gallium mononitride (P6₃mc, hexagonal), P substituting for N at a c-type threading screw dislocation (TSD), b = [0001], line direction [0001], lowest-energy core found, one defect every 10.4 Å along the line by DFT (r2SCAN) -> dNN(P), bulk, q = 0 2.2 Å, q_Löwdin(P), bulk, defect charge 0 -0.21 e, ΔV_rel (bulk, q = 0) 14.3 Å^3